First-principles data

Al6PAs2Sb3 in P3m1 (+1.5% biaxial strain in the (0001) plane) was studied in r2SCAN meta-GGA (remark: without LO-TO splitting), where its highest phonon wavenumber at q = 0 (without LO–TO splitting) equals 423 1/cm.
Within r2SCAN meta-GGA, AgSO3 in P21/m (remark: without LO-TO splitting) is found to have a highest phonon wavenumber at q = 0 (without LO–TO splitting) of 1151 1/cm.
AlTi$_{2}$Mo in #225 was studied in GGA-PBEsol (remark: without LO-TO splitting), where its highest phonon wavenumber at q = 0 (without LO–TO splitting) equals 340 1/cm.
GeSi$_{5}$ in #119 ([110] axis strained uniaxially by -2%) was studied in GGA-PBEsol (remark: without LO-TO splitting), where its highest phonon wavenumber at q = 0 (without LO–TO splitting) equals 500 1/cm.
Within GGA-PBEsol, TlKGeCl$_{5}$Br in #44 (at the lattice parameters of RbTlGeCl$_{5}$Br) (remark: without LO-TO splitting) is found to have a highest phonon wavenumber at q = 0 (without LO–TO splitting) of 300 1/cm.
YBa$_{2}$O$_{3}$F in #129 was studied in HSE06 hybrid DFT (remark: without LO-TO splitting), where its highest phonon wavenumber at q = 0 (without LO–TO splitting) equals 572 1/cm.
Within r2SCAN meta-GGA, ordered InP$_{0.25}$As$_{0.75}$ in #156 (remark: without LO-TO splitting) is found to have a highest phonon wavenumber at q = 0 (without LO–TO splitting) of 314 1/cm.
Within GGA-PBEsol, SnLi$_{2}$GeTe$_{4}$ in #42 (remark: doubtful: it relaxed to a cell whose proportions differ from the given one's by over 8%; without LO-TO splitting) is found to have a highest phonon wavenumber at q = 0 (without LO–TO splitting) of 352 1/cm.
Al$_{2}$InAsSb$_{2}$ in #156 was studied in r2SCAN meta-GGA (remark: without LO-TO splitting), where its highest phonon wavenumber at q = 0 (without LO–TO splitting) equals 331 1/cm.
Zn$_{3}$MgS$_{2}$Se$_{2}$ in #6 was studied in HSE06 hybrid DFT (remark: without LO-TO splitting), where its highest phonon wavenumber at q = 0 (without LO–TO splitting) equals 345 1/cm.
Within GGA-PBEsol, Ga$_{5}$IrLa in #123 (remark: without LO-TO splitting) is found to have a highest phonon wavenumber at q = 0 (without LO–TO splitting) of 225 1/cm.
Fe$_{2}$CaS$_{4}$ in #87 was studied in HSE03 (remark: without LO-TO splitting), where its highest phonon wavenumber at q = 0 (without LO–TO splitting) equals 391 1/cm.
Within HSE06 hybrid DFT, Na$_{3}$TeO$_{3}$F$_{3}$ in #146 (external pressure of 6 GPa) (remark: without LO-TO splitting) is found to have a highest phonon wavenumber at q = 0 (without LO–TO splitting) of 842 1/cm.
Within r2SCAN+D3(BJ), Ba2SeH2 in I4/mmm (remark: without LO-TO splitting) is found to have a highest phonon wavenumber at q = 0 (without LO–TO splitting) of 872 1/cm.
CoIrMnGe in #216 (external pressure of 3 GPa) was studied in HSE06 hybrid DFT (remark: without LO-TO splitting), where its highest phonon wavenumber at q = 0 (without LO–TO splitting) equals 268 1/cm.
Within PET-OMAD-S (machine-learned potential), SbTe$_{5}$ in #10 (+3% (001) biaxial strain) (remark: without LO-TO splitting) is found to have a highest phonon wavenumber at q = 0 (without LO–TO splitting) of 134 1/cm.
Within MACE-MPA-0 (machine-learned potential), ZnSrC$_{2}$O$_{6}$ in #148 (remark: without LO-TO splitting) is found to have a highest phonon wavenumber at q = 0 (without LO–TO splitting) of 1359 1/cm.
Hg$_{5}$CdS$_{2}$Te$_{4}$ in #156 was studied in Stillinger-Weber (force field) (remark: without LO-TO splitting), where its highest phonon wavenumber at q = 0 (without LO–TO splitting) equals 320 1/cm.
Within PET-OMat-S (machine-learned potential), L10 PdNi (remark: without LO-TO splitting) is found to have a highest phonon wavenumber at q = 0 (without LO–TO splitting) of 238 1/cm.
Co5Pt in Cmmm was studied in r2SCAN meta-GGA (remark: without LO-TO splitting), where its highest phonon wavenumber at q = 0 (without LO–TO splitting) equals 259 1/cm.
lutetium pyrosilicate in #14 was studied in SevenNet-0 (machine-learned potential) (remark: without LO-TO splitting), where its highest phonon wavenumber at q = 0 (without LO–TO splitting) equals 1125 1/cm.
BaSrTiS4 in P21/m was studied in GGA-PBEsol (remark: without LO-TO splitting), where its highest phonon wavenumber at q = 0 (without LO–TO splitting) equals 472 1/cm.
ordered Sn$_{0.25}$Si$_{0.75}$ in #44 ([001] axis strained uniaxially by +0.8%) was studied in CHGNet 0.3.0 (machine-learned potential) (remark: without LO-TO splitting), where its highest phonon wavenumber at q = 0 (without LO–TO splitting) equals 353 1/cm.
Within r2SCAN meta-GGA, RhNbSi in #216 (remark: without LO-TO splitting) is found to have a highest phonon wavenumber at q = 0 (without LO–TO splitting) of 291 1/cm.